DFT results

Crystal & System & Functional & Remark & Result \\
\hline
near-interfacial V_O in an amorphous Al2O3/InGaZnO4 bilayer, both layers amorphous & distance to interface 2 = 5.1 Å, in a-Al2O3, Al coordination number 3 & TASK & one site in one model; one charge is only metastable; includes a wider rearrangement of the stack; not converged with the cell's size; a lower structure may be missing; the same calculation in HSE06 missed its lab check & (+2/+1) charge transition level above the a-InGaZnO4 VBM 4.52 eV; (+2/0) charge transition level above the a-InGaZnO4 VBM 3.50 eV \\
near-interfacial V_O in an amorphous SiO2/InGaZnO4 bilayer, both layers amorphous & distance from interface 2 into the amorphous InGaZnO4: 2.2 Å & TASK & one site in one model; the glass itself may hold the carrier; the defect moves or rebonds away from this site; an unsure charge correction; a lower structure may be missing; the same calculation in HSE06 missed its lab check & (+2/0) charge transition level above the a-InGaZnO4 VBM 2.05 eV \\
near-interfacial V_O in an amorphous HfO2/InGaZnO4 bilayer, both layers amorphous & 0.8 Å from interface 1 in a-HfO2, coordinated by 1 Ga, 2 Hf and 1 Zn & HISS & one site in one model; one charge is only metastable; includes a wider rearrangement of the stack; not converged with the cell's size; the same calculation in HSE06 missed its lab check & (+1/0) charge transition level above the a-InGaZnO4 VBM 4.03 eV \\